| formula | space group | case | functional | remark | result | observed |
|---|---|---|---|---|---|---|
| CuAuCaGe2 | I-4m2, #119 | (100) surface plane, t_film = 10.6 Å | mBEEF | - | computed bandgap energy 0.00 eV | - |
| SnInPt2Ba2Ge4 | P4mm, #99 | - | DFT-r2SCAN | - | volume 23.5 Å³ per atom | - |
| ScY5AsS5 | P1, #1 | - | PET-MAD-S 1.6 (machine-learned potential) | - | E_f -2.20 eV/atom | - |
| Hf5NbPd4Al6 | Amm2 | - | DFT-r2SCAN | doubtful: the cell and its end members may not have kept one structure | energy of mixing ΔE_mix (reference states: Hf3Pd2Al3 and Nb3Pd2Al3, both in space group P-62m) 5.198 meV per atom | - |
| SnCs2Cl2I2 | I4/mmm, #139 | (100) surface plane, t_film = 13.8 Å | HSE12s | - | computed bandgap energy 2.44 eV | bulk SnCs2Cl2I2 (I4/mmm): band gap = 2.62 eV |
| Ni3Sc2Y | - | (110) surface slab, around 9 angstroms thick, outermost scandium swapped out for titanium | DFT-HSE06 | - | electron work function 3.36 eV | - |
| lacroixite (AlNaPO4F) | - | point defect Ge(P), substitution level 1/4 | DFT-HSE06 | - | substitution energy E_sub 5.75 eV | - |
| FeHf4Si | P4/mcc, #124 | - | DFT-r2SCAN | - | E_f -0.33 eV/atom | - |
| LaNiRhSn2 | P4/nmm | (100) surface, 6.6 Å film | DFT-HSE06 | doubtful: it includes the strain energy of another functional's geometry | specific surface energy 1.28 J m⁻² | - |
| Au2LaGe2 | I4/mmm, #139 | - | HISS | - | density of states N(E) averaged over approximately EF ± 0.4 eV 0.208 states/eV per atom | - |
| aluminium tetraoxycarbide | Cmc2_1, #36 | point defect Ge(C), substitution level 1/6 | DFT-PBEsol | - | substitution energy E_sub 2.51 eV | - |
| Ti3S4Se2 | P3m1, #156 | point defect As(Se) (site 2 of 2), substitution level 1/8 | r2SCAN+D3(BJ) | - | a-axis lattice constant 3.436 angstrom; unit-cell edge length c 17.42 angstrom; avg. dopant–NN distance (3 neighbors) 2.583 angstrom; per-atom volume change ΔV/V0 -0.850 % | - |
| HfTaNi6 | P-6m2 | neutral Ni vacancy (site 2 of 2), 24-atom cell | r2SCAN-L | - | density of states N(E) averaged over approximately EF ± 0.4 eV 0.506 states/eV per atom | - |
| Ga4AuAgPt2 | Pm, #6 | - | DFT-r2SCAN | - | theoretical density 12.08 g cm⁻³; mean nearest-neighbour (NN) spacing 2.535 angstrom; a-axis lattice constant 5.859 angstrom; b lattice parameter 3.515 angstrom; unit-cell edge length c 6.502 angstrom; β angle of the conventional unit cell 90.15 deg | - |
| Sn2AlLa9 | P4/mmm, #123 | - | DFT-r2SCAN | - | a-axis lattice constant 5.021 angstrom; unit-cell edge length c 15.13 angstrom | - |
| Pt2Pd4Mg2B | I4/mmm, #139 | - | PET-OMat-S (machine-learned potential) | - | E_f -0.65 eV/atom | - |